First-principles data

* Ba2Sr2Cu (space group P4/mmm): PBEsol bulk modulus K 16 GPa
* Tl4As3Bi (space group P-43m): LDA bulk modulus K 46 GPa
* SrInF5 (space group P-1): PET-MAD-S 1.6 (machine-learned potential) bulk modulus K 51 GPa
* ordered Hf0.5Zr0.5Ni2B2 (space group Cmmm): PBEsol bulk modulus K 254 GPa